First-principles data

Formula  Symmetry  System  Functional  Remark  Result
Lu2Mo2C3  C2/m  r2SCAN-relaxed structure, b < c < a  HSE06 + Boltzmann transport with a constant mean free path  the same calculation in r2SCAN missed its lab check; the mean Hall coefficient's sign depends on the scattering that is assumed; so anisotropic that a polycrystal's value can lie far from the mean  ordinary weak-field Hall coefficient at 295 K (negative if electron-like) (averaged over directions) 1.16 ×10⁻¹⁰ m³/C
Al2Ti  Cmmm  after r2SCAN structural relaxation, unit cell with a < c < b  LAK + Boltzmann transport with a constant mean free path  the same calculation in r2SCAN missed its lab check  ordinary weak-field Hall coefficient at 295 K (negative if electron-like) (field along a) -0.874 ×10⁻¹⁰ m³/C; ordinary weak-field Hall coefficient at 295 K (negative if electron-like) (field along b) -0.624 ×10⁻¹⁰ m³/C; ordinary weak-field Hall coefficient at 295 K (negative if electron-like) (field along c) 1.19 ×10⁻¹⁰ m³/C; ordinary weak-field Hall coefficient at 295 K (negative if electron-like) (averaged over directions) -0.103 ×10⁻¹⁰ m³/C
AuCu3-type ScIn3  -  -  RPBE + Boltzmann transport with electron-phonon scattering  the same calculation in r2SCAN missed its lab check on Hall coefficients for a constant mean free path  ordinary weak-field Hall coefficient at 295 K (negative if electron-like) -3.47 ×10⁻¹⁰ m³/C; phonon-limited Hall mobility at 295 K 20 cm²/(V s)
C15 LuRh2  Fd-3m  r2SCAN-optimized geometry  PBEsol + Boltzmann transport with a constant mean free path  the same calculation in r2SCAN missed its lab check  ordinary weak-field Hall coefficient at 295 K (negative if electron-like) 1.85 ×10⁻¹⁰ m³/C
HfCuSi2  P4/nmm  -  r2SCAN + Boltzmann transport with electron-phonon scattering  this method missed its lab check on Hall coefficients for a constant mean free path  ordinary weak-field Hall coefficient at 295 K (negative if electron-like) (field along a) 4.57 ×10⁻¹⁰ m³/C; ordinary weak-field Hall coefficient at 295 K (negative if electron-like) (field along c) 0.415 ×10⁻¹⁰ m³/C; ordinary weak-field Hall coefficient at 295 K (negative if electron-like) (averaged over directions) 3.18 ×10⁻¹⁰ m³/C; phonon-limited Hall mobility at 295 K (from the means over directions) 16 cm²/(V s)
CaNi4B  P6/mmm  r2SCAN structure  PBEsol + Boltzmann transport with a constant mean free path  the same calculation in r2SCAN missed its lab check  ordinary weak-field Hall coefficient at 295 K (negative if electron-like) (field along a) -3.27 ×10⁻¹⁰ m³/C; ordinary weak-field Hall coefficient at 295 K (negative if electron-like) (field along c) 3.20 ×10⁻¹⁰ m³/C; ordinary weak-field Hall coefficient at 295 K (negative if electron-like) (averaged over directions) -1.11 ×10⁻¹⁰ m³/C
PdSn4  Ccce  relaxed using the r2SCAN functional, c the shortest axis and b the longest  r2SCAN+SOC + Boltzmann transport with a constant relaxation time  the same calculation in r2SCAN missed its lab check on Hall coefficients for a constant mean free path; the mean Hall coefficient's sign depends on the scattering that is assumed  ordinary weak-field Hall coefficient at 295 K (negative if electron-like) (field along a) 1.73 ×10⁻¹⁰ m³/C; ordinary weak-field Hall coefficient at 295 K (negative if electron-like) (field along b) 2.63 ×10⁻¹⁰ m³/C; ordinary weak-field Hall coefficient at 295 K (negative if electron-like) (field along c) 3.32 ×10⁻¹⁰ m³/C; ordinary weak-field Hall coefficient at 295 K (negative if electron-like) (averaged over directions) 2.56 ×10⁻¹⁰ m³/C
Cs2In3  I4/mmm  r2SCAN-optimized geometry  r2SCAN+SOC + Boltzmann transport with a constant mean free path  the same calculation in r2SCAN missed its lab check; its Fermi surface is small, so slight doping could change this greatly; it has a gap, or nearly one, in some functional, so may be no metal; the mean Hall coefficient's sign depends on the scattering that is assumed; may not be converged; so anisotropic that a polycrystal's value can lie far from the mean  ordinary weak-field Hall coefficient at 295 K (negative if electron-like) (field along a) 1100 ×10⁻¹⁰ m³/C; ordinary weak-field Hall coefficient at 295 K (negative if electron-like) (field along c) -2080 ×10⁻¹⁰ m³/C; ordinary weak-field Hall coefficient at 295 K (negative if electron-like) (averaged over directions) 41.9 ×10⁻¹⁰ m³/C
Hf6NiSb2  P-62m  r2SCAN-optimized geometry  r2SCAN + Boltzmann transport with a constant mean free path  this method missed its lab check; so anisotropic that a polycrystal's value can lie far from the mean  ordinary weak-field Hall coefficient at 295 K (negative if electron-like) (field along a) -0.862 ×10⁻¹⁰ m³/C; ordinary weak-field Hall coefficient at 295 K (negative if electron-like) (field along c) 68.0 ×10⁻¹⁰ m³/C; ordinary weak-field Hall coefficient at 295 K (negative if electron-like) (averaged over directions) 22.1 ×10⁻¹⁰ m³/C
Sc3Ni4Si4  Immm  crystal structure from r²SCAN, cell edges a, b, c in order of increasing length  HSE06 + Boltzmann transport with a constant mean free path  the same calculation in r2SCAN missed its lab check; a component's sign depends on the scattering that is assumed  ordinary weak-field Hall coefficient at 295 K (negative if electron-like) (field along a) 4.84 ×10⁻¹⁰ m³/C; ordinary weak-field Hall coefficient at 295 K (negative if electron-like) (field along b) 4.10 ×10⁻¹⁰ m³/C; ordinary weak-field Hall coefficient at 295 K (negative if electron-like) (field along c) -0.159 ×10⁻¹⁰ m³/C; ordinary weak-field Hall coefficient at 295 K (negative if electron-like) (averaged over directions) 2.93 ×10⁻¹⁰ m³/C
TaNiB  Cmcm  relaxed using the r2SCAN functional, c the shortest axis and b the longest  PBEsol + Boltzmann transport with a constant mean free path  the same calculation in r2SCAN missed its lab check; a component's sign depends on the scattering that is assumed; so anisotropic that a polycrystal's value can lie far from the mean  ordinary weak-field Hall coefficient at 295 K (negative if electron-like) (field along a) 1.46 ×10⁻¹⁰ m³/C; ordinary weak-field Hall coefficient at 295 K (negative if electron-like) (field along b) 3.58 ×10⁻¹⁰ m³/C; ordinary weak-field Hall coefficient at 295 K (negative if electron-like) (field along c) -2.20 ×10⁻¹⁰ m³/C; ordinary weak-field Hall coefficient at 295 K (negative if electron-like) (averaged over directions) 0.947 ×10⁻¹⁰ m³/C
Li2RhGa  F-43m  r2SCAN-optimized geometry  HSE06 + Boltzmann transport with a constant mean free path  the same calculation in r2SCAN missed its lab check; the mean Hall coefficient's sign depends on the scattering that is assumed  ordinary weak-field Hall coefficient at 295 K (negative if electron-like) -0.255 ×10⁻¹⁰ m³/C